Computed values

amorphous Ti0.50Si0.50 contact on Si (wide sample 4) with In in place of the Si atom at site 22 in the film (adjacent to 8 Ti and 2 Si) by a tunnelling model on HSE06 + spin-orbit coupling => log10 of the specific contact resistivity in Ω·cm² -8.04
amorphous Ti0.50Si0.50 contact on Si (wide sample 10) with S in place of the Si atom at site 8 in the film (adjacent to 5 Ti and 4 Si) by a tunnelling model on HSE06 + spin-orbit coupling => log10 of the specific contact resistivity in Ω·cm² -8.95